Calculated properties

crystal; case; method; mean Si-Si anchoring bond length, pre-kick [Å]; Si-I bond distance internal to the group, pre-kick [Å]; summed Bader atomic charges of the moiety before the momentum kick [e]
Si(111), with one H on each top Si atom, then modified (H replaced by I: 7.8 per nm²); recoil ejection of SiI from the surface, kick along the outward normal to the group SiI as a whole, which has 3 Si-Si bonds to the surface and whose Si lies 2.45 Å below the highest atom, 1.15 nm² cell at 0 K; DFT (r2SCAN); 2.35; 2.45; 0.00